Q: What does r2SCAN+rVV10 give for AgIn3As2Te2 (space group C2)?
A: The net spin moment is 0.00 μB per atom.

Q: What does r2SCAN give for Li2Zn2W2O9 (space group P-3c1)?
A: The net spin moment is 0.00 μB per atom.

Task: estimate the r2SCAN result for intermetallic SrPdGa2 (space group Cmcm, no. 63).
Answer: net spin moment 0.00 μB per atom

Q: What does r2SCAN give for Zr3CdO (zirconium cadmium oxide) (space group Cmcm, no. 63)?
A: The net spin moment is 0.00 μB per atom.

Q: What does r2SCANh give for CrGe15Te8Se8 (space group P1, no. 1)?
A: The net spin moment is 0.12 μB per atom.

Task: estimate the HSEsol result for Cs10SbAsS8Cl4 (space group Imm2, no. 44).
Answer: net spin moment 0.00 μB per atom

Q: What does r2SCAN give for celestine (strontium sulfate) (space group Pnma, no. 62)?
A: The net spin moment is 0.00 μB per atom.

Task: estimate the r2SCAN result for AlS (aluminum monosulfide) (space group Pnnm, no. 58).
Answer: net spin moment 0.00 μB per atom

Q: What does r2SCAN give for ordered Al2CSe0.5S0.5 (space group I-4, no. 82)?
A: The net spin moment is 0.00 μB per atom.

Task: estimate the r2SCAN result for ThRu (space group Cmcm).
Answer: net spin moment 0.00 μB per atom

Q: What does r2SCANh give for LiCu7In8S16 (lithium copper indium sulfide) (space group I-4, no. 82)?
A: The net spin moment is 0.00 μB per atom.

Q: What does r2SCAN+rVV10 give for Cd4Te3S (space group P-43m)?
A: The net spin moment is 0.00 μB per atom.

Q: What does r2SCAN give for Y3FeGe3 (yttrium iron germanide) (space group C2/m, no. 12)?
A: The net spin moment is 0.00 μB per atom.

Q: What does r2SCAN+U+rVV10 give for ZnMnGeO4 (space group Pnma, no. 62)?
A: The net spin moment is 0.00 μB per atom.

Task: estimate the r2SCAN+U result for Sn5W8O22 (tin tungsten oxide) (space group P6_3/m, no. 176).
Answer: net spin moment 0.00 μB per atom

Q: What does r2SCAN give for RuB2 (space group Pmmn)?
A: The net spin moment is 0.00 μB per atom.

Task: estimate the r2SCAN result for rutile tantalum dioxide (space group P4_2/mnm, no. 136).
Answer: net spin moment 0.00 μB per atom

Q: What does r2SCAN+rVV10 give for Pb2ZrS4 (lead zirconium sulfide) (space group Pbam, no. 55)?
A: The net spin moment is 0.00 μB per atom.

Task: estimate the r2SCAN result for MoGeAs (space group C2/m, no. 12).
Answer: net spin moment 0.00 μB per atom

Task: estimate the HSE06 result for ordered Sr0.75Ca0.25TiO3 (space group Pm, no. 6).
Answer: net spin moment 0.00 μB per atom

Q: What does r2SCAN+rVV10 give for Ag3Hg2In3Te8 (silver mercury indium telluride) (space group P-4, no. 81)?
A: The net spin moment is 0.00 μB per atom.

Task: estimate the r2SCAN result for intermetallic PuCu4Ga (space group Cmmm, no. 65).
Answer: net spin moment 0.93 μB per atom

Q: What does HSE06 give for Sr7ZnMn4Sb4O24 (space group P1)?
A: The net spin moment is 0.40 μB per atom.

Q: What does r2SCAN give for Ir2MnSi (iridium manganese silicide) (space group I4/mmm, no. 139)?
A: The net spin moment is 0.00 μB per atom.

Q: What does r2SCAN+rVV10 give for intermetallic BaPd2Ga (space group Pnma, no. 62)?
A: The net spin moment is 0.00 μB per atom.

Task: estimate the r2SCAN result for intermetallic Cr3Ir7 (space group P2_1/m, no. 11).
Answer: net spin moment 0.00 μB per atom

Q: What does r2SCAN0 give for Ca23PdZr4O32 (calcium palladium zirconium oxide) (space group Cmmm, no. 65) (remark: the magnetic order is undecided)?
A: The net spin moment is 0.03 μB per atom.

Task: estimate the r2SCAN+rVV10 result for Ta3Al2N (tantalum aluminum nitride) (space group P4_132, no. 213).
Answer: net spin moment 0.00 μB per atom

Task: estimate the r2SCAN+rVV10 result for Sr3Hg2Tl (space group Cmmm).
Answer: net spin moment 0.00 μB per atom

Q: What does r2SCAN+rVV10 give for intermetallic Ti2RuIr (space group Fm-3m, no. 225) (remark: the magnetic order is undecided)?
A: The net spin moment is 0.03 μB per atom.

Task: estimate the r2SCAN+rVV10 result for PbBi2S4 (space group R-3m).
Answer: net spin moment 0.00 μB per atom

Q: What does r2SCAN+rVV10 give for brannerite cadmium metavanadate?
A: The net spin moment is 0.00 μB per atom.